Compound & Case & Functional & Average N–O bond length over 2 bonds to the defect N [Å] & net integrated spin magnetization [μB] \\
\hline
rutile tin dioxide & N–Ga complex (N$_\text{O}$–Ga$_\text{Sn}$), charge state +4, C1 symmetry & DFT-r2SCAN & 1.266 & 0 \\